First-principles data

Compound	System	Theory	Remark	Result
atomic S on the Si-terminated hexagonal MoSi2(10-11) surface	1.4 S atoms/nm², most stable site	BEEF-vdW on rescaled rev-vdW-DF2 geometries	the same calculation in rev-vdW-DF2 missed its lab check on pure metals	adsorption energy Ead of sulfur with μ_S = E(H2S) − E(H2) (gas-phase molecules, Ead < 0 exothermic) -1.47 eV
one Cl2 molecule on free-standing monolayer h-BN with a triangular 16-atom hole (ten B and six N) whose 12 rim atoms are replaced by O	the relaxed defect's two sides differ, and one is called the upper	RPBE-D3(0) on r²SCAN+rVV10 geometries	r2SCAN+rVV10 missed its lab check on the few such cases measured	adsorption energy (in its physisorption well on the way in from above, negative if bound) -0.201 eV